Calculated properties

Mo-W-Al compound MoW6Al [P4/mmm]
functional: rSCAN
electronic density of states near the Fermi level (within about 0.2 eV): 0.548 states/eV per atom

TiSnS2Te2 [P-3m1]
functional: r²SCAN+rVV10
computed bandgap: 0.00 eV

IrAl2 [Fm-3m], -2% uniaxial strain along [111]
functional: DFT (PBEsol)
cell volume per atom: 16.6 Å³ per atom

AgIn2AsS2 [I-4m2]
functional: DFT (r2SCAN)
formation energy: -0.49 eV/atom

RbKMnF6 (rubidium potassium manganese fluoride) [F-43m], ↑↑ spin arrangement
functional: evGW@r²SCAN
computed bandgap: 9.47 eV

Ca-Ag-Ga compound CaAg6Ga2 [P4/mmm]
functional: DFT (r2SCAN)
bulk modulus K: 82 GPa

Na2ZnSnSe4 (sodium zinc tin selenide) [I-42m], I-42m ordered phase, 33% dissimilar pairs
functional: SOGGA
formation energy: -0.65 eV/atom

BaGe3O4 [P-62c], same cell size and shape as BaSn3O4
functional: DFT (r2SCAN)
computed direct band gap: 2.728 eV

AgInTeS [I212121], +1% uniaxial strain along [100]
functional: DFT (r2SCAN)
energy relative to the unstrained structure: 0.186 meV per atom
uniaxial stress σ (positive in tension): 0.222 GPa

HfNi4Zn2Ge (hafnium nickel zinc germanide) [P4/mmm]
functional: DFT (PBEsol)
formation energy: -0.34 eV/atom

Ag2CdGeS3Te [P1]
functional: vdW-DF2
remark: doubtful: it includes the strain energy of another functional's geometry
E − E(Cm ordering): 3.141 meV per atom

Ba3ZnSe4 (barium zinc selenide) [R-3c]
functional: AM05
orientationally averaged effective hole mass (harmonic average): 0.520 mₑ

Ag2ZnCl4 (silver zinc chloride) [Aem2]
functional: r²SCAN50
computed bandgap: 6.14 eV

Na3GaI4 (sodium gallium iodide) [I4/mmm], uniaxial strain ε = -3% along [110]
functional: hybrid DFT (HSE06)
computed direct band gap: 2.596 eV
energy relative to the unstrained structure: 1.930 meV per atom
uniaxial stress σ (positive in tension): -0.568 GPa

KPbF3 (potassium lead fluoride) [Pm-3m]
functional: SevenNet-l3i5 (machine-learned potential)
Hill shear modulus: 16.23 GPa
Young's modulus (Voigt–Reuss–Hill average): 43.18 GPa
C11: 91.83 GPa
C12: 17.60 GPa
C44: 8.62 GPa
Voigt-Reuss-Hill Poisson ratio ν_VRH: 0.330

KNa2YCl6 (potassium sodium yttrium chloride) [R3], biaxially strained by +3% in the (0001) plane
functional: DFT-LDA
cell volume per atom: 26.4 Å³ per atom

PoBiBr [P3m1], uniaxial strain ε = +3% along [11-20]
functional: MS1
computed bandgap: 0.69 eV

C6H14N4O4Te2 [P-1], at a pressure of 0.5 GPa
functional: HSE06+D3(BJ)
computed direct band gap: 2.673 eV

Ta6W5Nb [Immm], -1.5% biaxial strain in the (001) plane
functional: HISS
computed bandgap: 0.00 eV

Heusler LuNi2Sn, same cell size and shape as UNi2Sn
functional: DFT-LDA
bulk modulus K: 120 GPa

Li7Nb12N24 (lithium niobium nitride) [P-1]
functional: DFT (r2SCAN)
formation energy: -0.65 eV/atom

SrRhO6Cl [P312]
functional: hybrid DFT (HSE06)
remark: doubtful: two programs disagree under PBEsol
formation energy: -0.67 eV/atom

Pt6Pd5Si (platinum palladium silicide) [Cmmm], same cell size and shape as Pt6Ni5Si
functional: DFT (r2SCAN)
electronic density of states near the Fermi level (within about 0.4 eV): 0.900 states/eV per atom

Cr-Fe-Ga compound Cr3Fe3Ga2 [Pmmm]
functional: MACE-MPA-0 (machine-learned potential)
lowest optical-branch frequency at the BZ center (negative for an imaginary mode): 84.71 cm^-1

C2H8MgN2O4Se2 [P21/c], at a pressure of 8 GPa
functional: r²SCAN50
computed bandgap: 7.11 eV

In6PAs5 [C222], biaxially strained by +1% in the (100) plane
functional: DFT (r2SCAN)
maximum distance from In to its first-shell neighbors: 2.653 Å
lattice strain Δd/d_0 of the (100) planes: -1.087 %

YIr2Ge2 (yttrium iridium germanide) [P4/nmm]
functional: SOGGA11
formation energy: -0.92 eV/atom

Hf-Mo-Fe compound Hf5Mo4Fe [P4/mmm]
functional: SevenNet-l3i5 (machine-learned potential)
C44: 15.65 GPa
Voigt-Reuss-Hill Poisson ratio ν_VRH: 0.434
longitudinal wave speed c_L in a polycrystal: 4.068 km s⁻¹
transverse elastic wave velocity in the polycrystal: 1.387 km s⁻¹
θ_D from elastic constants: 179.7 K

Zr-Au compound Zr5Au3 [P4/mmm]
functional: DFT (PBEsol)
a: 3.279 Å
length of lattice vector c: 15.00 Å
crystal density: 10.78 g/cm^3
mean nearest-neighbor separation: 2.927 Å

Ta-Mo compound Ta3Mo5 [P4/mmm]
functional: LDA+SOC
formation energy: -0.19 eV/atom

Ba2CaNbO6 [C2/m]
functional: TM
electronic density of states near the Fermi level (within about 0.2 eV): 0.947 states/eV per atom

Hg2SeTe [R3m]
functional: DFT (PBEsol)
C44: 12.07 GPa
Voigt-Reuss-Hill Poisson ratio ν_VRH: 0.363
longitudinal wave speed c_L in a polycrystal: 2.841 km s⁻¹
transverse elastic wave velocity in the polycrystal: 1.318 km s⁻¹
θ_D from elastic constants: 139.6 K